{"compound": "C9H10ClN3O5Ru", "space_group": "P-1", "method": "HSE06", "computed band gap [eV]": 3.6}